r2SCAN gives ZnNi3N in Pm-3m, no. 221 a volume per atom of 10.3 Å³/atom.
r²SCAN+rVV10 gives Bi7MnSb24Se48 in Cm a volume per atom of 28.3 Å³/atom.